Compound; Symmetry; Functional; Reflectance (450 nm) [%]; Reflectance (550 nm) [%]; Reflectance (633 nm) [%]; Reflectance (650 nm) [%]
Y6Ni13Al4; Im-3m; r²SCAN; 50; 59; 63; 63
BaCu12Si6; R-3m; r²SCAN; 49; 54; 53; 53
La4Y3In4; Immm; r²SCAN; 56; 58; 58; 58
Ta2GaC; R-3m; r²SCAN; 45; 48; 47; 47
Zr2Ir5AlB2; P4/mbm; r²SCAN; 46; 49; 46; 48
Zn7Ga12Al; R-3; r²SCAN; 85; 85; 84; 84
Fe6Si; R-3m; r²SCAN; 50; 52; 56; 56
Y6Sb2AsTe3; C2/m; r2SCAN+rVV10; 32; 28; 24; 23